First-principles data

polar orthorhombic (Pca21) HfO2 with Ca on 3.12% of the cation sites and compensating vacancies on 1.56% of the O sites, (111) film at -1% biaxial strain, one quasi-random Hf31CaO63 cell, uniform polarization reversal with oxygen crossing the cation planes, through Pbcm by r²SCAN (remark: not checked against measurements) -> ferroelectric switching energy barrier 172.7 meV per formula unit, energy of the switched state referenced to the as-built state, dopants staying on the same sites 0.3 meV per formula unit, half of the polarisation reversal 2P_s along the c-axis 66.7 μC/cm2
ZrO2:Zn (Pca2₁, 6.25% cation-site substitution, 3.12% of O sites vacant for charge balance), fully relaxed at zero stress, one Zr30Zn2O62 special quasirandom structure, uniform switching path that exchanges the polar and spacer layers by HSE06 on r²SCAN+rVV10 geometries (remark: not checked against measurements) -> ferroelectric switching energy barrier 26.4 meV per formula unit
boron-doped wurtzite Al0.75Sc0.25N (12.5% of cation sites), cell relaxed to zero stress, single Al30Sc12B6N48 SQS, all units switched together via the layered hexagonal phase by r²SCAN (remark: not checked against measurements) -> ferroelectric switching energy barrier 187.3 meV per formula unit, energy of the switched state referenced to the as-built state, dopants staying on the same sites 17.3 meV per formula unit
Ce-substituted Pca2₁ ZrO2, 6.25% of cation sites, (111) film, biaxial strain ε = 0%, one Zr30Ce2O64 quasirandom cell, lowest-lying unconstrained +P to −P path found, 32 f.u. by PBEsol (remark: not checked against measurements) -> ferroelectric switching energy barrier 29.4 meV per formula unit
lanthanum-doped wurtzite GaN (16.7% of cation sites), (0001)-oriented film at -3% epitaxial strain, biaxial, one Ga40La8N48 special quasirandom structure, uniform switching through the hexagonal layered (h-BN-type) phase by HSE06 on r²SCAN+rVV10 geometries (remark: not checked against measurements) -> ferroelectric switching energy barrier 447.1 meV per formula unit
polar orthorhombic (Pca21) Hf0.5Zr0.5O2 with Ca on 3.12% of the cation sites and compensating vacancies on 1.56% of the O sites, (001) film at +1% biaxial strain, one quasi-random Zr16Hf15CaO63 cell, lowest unconstrained path found for polarization reversal in 32 formula units by PBEsol (remark: not checked against measurements; the path passes a structure below both polar states) -> ferroelectric switching energy barrier 25.0 meV per formula unit
ZrO2, polar orthorhombic phase (Pca21), (001) orientation, -2% biaxial strain, uniform P reversal, +P → tetragonal → -P by LDA (remark: not checked against measurements) -> ferroelectric switching energy barrier 38.8 meV per formula unit, half of the polarisation reversal 2P_s along the c-axis 62.0 μC/cm2
polar orthorhombic (Pca21) Hf0.5Zr0.5O2 with Ti on 6.25% of the cation sites, (001) film at 0% biaxial strain, one quasi-random Hf15Zr15Ti2O64 cell, uniform polarization reversal with the polar and spacer layers swapping roles by LDA (remark: not checked against measurements) -> ferroelectric switching energy barrier 58.4 meV per formula unit, energy of the switched state referenced to the as-built state, dopants staying on the same sites -0.1 meV per formula unit, half of the polarisation reversal 2P_s along the c-axis 57.2 μC/cm2